DFT results

formula  case  theory  remark  result
wurtzite indium nitride  substitutional Y impurity at the In site (Y_In), charge state 0, 1×10²⁰ defects per cm³  PBEsol (partly with r²SCAN force constants) + T-matrix and Boltzmann transport  the same calculation in r2SCAN missed its lab check; the host's gap nearly or wholly closes in this functional  average inverse phonon lifetime due to defects at 0.5 THz 0.021 ns⁻¹; average inverse phonon lifetime due to defects at 1 THz 0.30 ns⁻¹; average inverse phonon lifetime due to defects at 1.5 THz 1.4 ns⁻¹; average inverse phonon lifetime due to defects at 2 THz 4.1 ns⁻¹; average inverse phonon lifetime due to defects at 3 THz 6.3 ns⁻¹; average inverse phonon lifetime due to defects at 4 THz 15 ns⁻¹
sapphire (alumina)  Fe interstitial (Feᵢ), defect charge +3, spin moment 1 μB, 1×10²⁰ defects per cm³, phonon-electron scattering not included  PBEsol (partly with r²SCAN force constants) + T-matrix and Boltzmann transport  the same calculation in r2SCAN missed its lab check on dopants that give free carriers; the defect's scattering is probably a little low; leaves out scattering by the defect's spin or reorientation; sensitive to a small gap between the defect's levels  average inverse phonon lifetime due to defects at 2 THz 3.2 ns⁻¹; average inverse phonon lifetime due to defects at 3 THz 17 ns⁻¹; average inverse phonon lifetime due to defects at 4 THz 58 ns⁻¹; average inverse phonon lifetime due to defects at 6 THz 300 ns⁻¹; average inverse phonon lifetime due to defects at 8 THz 220 ns⁻¹; average inverse phonon lifetime due to defects at 12 THz 240 ns⁻¹
wurtzite zinc oxide  substitutional Co impurity at the Zn site (Co_Zn), 1 × 10^20 defects per cm^3, each with charge +1 and 4 unpaired electrons, no phonon scattering by free carriers  HSE06 (partly with r²SCAN force constants) + T-matrix and Boltzmann transport  the same calculation in r2SCAN missed its lab check on dopants that give free carriers; the defect's scattering is probably a little low; leaves out scattering by the defect's spin or reorientation; the change in the bonds probably reaches beyond the atoms calculated; the longest shear waves are probably too slow  average inverse phonon lifetime due to defects at 0.5 THz 0.0075 ns⁻¹; average inverse phonon lifetime due to defects at 1 THz 0.091 ns⁻¹